{"formula": "wurtzite AlN", "sg": "P63mc", "case": "C on N's site, charge +2, spin 1/2, about Cs symmetry, nucleus: Al with 4 N at 1.88 to 1.91 Å, 4.96 Å from the atom with the most spin, mean of 2 alike", "xc": "HSE06", "remark": "this charge is never the stable one; the ground state is unsure; the isotropic part lacks core polarization", "smallest-magnitude principal component of A(²⁷Al) [MHz]": 5.11, "intermediate-magnitude principal component of A(²⁷Al) [MHz]": 5.13, "largest-magnitude principal value of the ²⁷Al hyperfine tensor [MHz]": 8.74}
{"formula": "corundum (aluminium oxide)", "case": "N(O)-N(O) complex, charge -1, spin 1/2, about C1 symmetry, nucleus: Al with 5 O at 1.86 to 2.01 Å and 1 N at 1.87 Å, 1.87 Å from the atom with the most spin", "xc": "HSE06", "remark": "the isotropic part lacks core polarization", "smallest-magnitude principal component of A(²⁷Al) [MHz]": -16.5, "intermediate-magnitude principal component of A(²⁷Al) [MHz]": -19.7, "largest-magnitude principal value of the ²⁷Al hyperfine tensor [MHz]": -20.2}